DFT results

## α-Al2O3 in R-3c, F–Y complex (F_O–Y_Al), most favourable atomic arrangement for each defect charge
HSE06 results
remark: its two charges lie on unlike sites or axes; it may have changed its form; not checked against measurements
transition level above the valence band top at -2% biaxial strain in the (001) plane (+1/-1): 7.079 eV

## wurtzite AlN in P63mc, B–Zr complex (B_Al–Zr_Al), most favourable atomic arrangement for each defect charge
HSE06 results
remark: its two charges lie on unlike sites or axes; it may have changed its form; not checked against measurements
transition level above the valence band top at -2% biaxial strain in the (001) plane (0/-1): 5.295 eV